compound; method; remark; result
WTeS/Mo0.25W0.75Se2 heterobilayer; r2SCAN+rVV10 with HSE06 band edges; this method failed a lab check: barrier for holes; valence band offset of the bottom layer with respect to the top layer 0.672 eV
Bi2Te2Se/SnS2 heterobilayer; r2SCAN+rVV10; -; "interface binding energy 13.0 meV Å⁻²; interlayer distance d 3.49 Å; interfacial dipole shift -0.0909 eV"
P63/mmc Nb2GaC(0001) on Pnma PtGe(101); r2SCAN+rVV10; -; "work of interfacial separation 4.20 J m⁻²; shortest interatomic distance across the interface 2.57 Å; CPD -0.264 eV"
cubic GaAs (100) with a cubic NaCl (100) overlayer; r2SCAN+rVV10; -; "work of interfacial separation 0.407 J m⁻²; shortest interatomic distance across the interface 2.99 Å; interface dipole (ID) -0.837 eV"
tetragonal Pr2O2Te (103) with a fcc Pt (110) overlayer; r2SCAN+rVV10; this method failed a lab check: work of separation; work of interfacial separation 2.06 J m⁻²
CsCl-type PrCd (100) on a cubic NaCl (100) substrate, coincidence cell 2; r2SCAN+rVV10 with HSE06 band edges; "this method failed a lab check: a barrier's change between two metals on one substrate; 4f levels left out"; "E_c − E_F at the interface 0.744 eV; E_F − E_v at the interface 5.94 eV"
orthorhombic CsCuO (110)/cubic BeSe (110) interface; r2SCAN+rVV10 with HSE06 band edges; -; "valence band offset of the film with respect to the substrate 2.55 eV; conduction band offset of the film with respect to the substrate 1.40 eV"
Fm-3m SrF2(110) on P-4m2 Ga2AsP(100) [zincblende (110)]; r2SCAN+rVV10; -; "work of interfacial separation 0.790 J m⁻²; shortest interatomic distance across the interface 2.03 Å; interface dipole (ID) -2.90 eV"
cubic BaZrO3 (100) with a tetragonal BaNb7O9 (001) overlayer; r2SCAN+rVV10; this method failed a lab check: work of separation; work of interfacial separation 2.82 J m⁻²
Nb(110) on MgF2(101) (rutile structure); r2SCAN+rVV10; this method failed a lab check: a work of adhesion's change between two substrates; "work of separation (WoS) 0.850 J m⁻²; work of adhesion (limited to the metal's work of cohesion) 0.852 J m⁻²; contact angle (CA) 131 deg"
hexagonal BN (0001) with a D88 Ti5Si3 (0001) overlayer; r2SCAN+rVV10; -; "shortest interatomic distance across the interface 2.52 Å; interface dipole (ID) 0.608 eV"
hexagonal La (0001) on a hexagonal InGaO3 (0001) substrate; r2SCAN+rVV10 with HSE06 band edges; this method failed a lab check: a barrier's change between two metals on one substrate; "E_c − E_F at the interface -0.490 eV; E_F − E_v at the interface 3.79 eV"